Simulation summary

Within r²SCAN with semicore states, an In atom (bonded to 5 O at 2.04 to 2.23 Å) in low-density amorphous InGaZnO4 (5.53 g/cm³) (undefected host, quenched structure no. 8) (remark: such values missed their lab check, which had only other elements; a learned potential made the glass; the sign means little, as η is near 1) is found to have a C_Q(¹¹⁵In) of 273 MHz.